LAK on r²SCAN geometries gives a Ga atom (bonded to 4 O; 3.80 Å from the defect) at an O vacancy holding one H (charge +1; as H on metal; the missing O was bonded to 3 In; nearest metals In at 2.1 Å, In at 2.1 Å, In at 2.2 Å, Zn at 2.9 Å and Ga at 3.4 Å) in amorphous InGaZnO4 (cooled at 3 K/ps) (remark: such values missed their lab check; a learned potential made the glass) a ⁷¹Ga quadrupolar coupling constant C_Q of -19.7 MHz.